formula  space group  system  functional  result
SnB<sub>2</sub>O<sub>3</sub>F<sub>2</sub>  P31m  freestanding sheet, 1 layer  rVV10  mean NN distance 1.516 Å; z<sub>max</sub> − z<sub>min</sub> of the atomic positions 3.129 Å; a 4.584 Å
Ti<sub>3</sub>Al  I4/mmm  (100) surface, 5.9 Å film  DFT (r2SCAN)  mean NN distance 2.741 Å; slab thickness between the outermost nuclei 3.802 Å; minimum distance between any two atoms 2.740 Å
Ra2PdO3  Immm  (001) surface, 6.7 Å film  hybrid DFT (HSE06)  mean NN distance 2.306 Å; slab thickness between the outermost nuclei 4.082 Å; minimum distance between any two atoms 2.041 Å
NpAs<sub>2</sub>  P4/nmm  (100) surface, 7.8 Å film  DFT (PBEsol)  mean NN distance 2.702 Å; slab thickness between the outermost nuclei 5.973 Å; minimum distance between any two atoms 2.631 Å